Within rSCAN, neutral arsenic on the boron site in Al₃BAs₄ in R3m (pure-element reservoirs, 32-atom supercell) (remark: doubtful: it includes the strain energy of another functional's geometry) is found to have an E_form of -0.26 eV.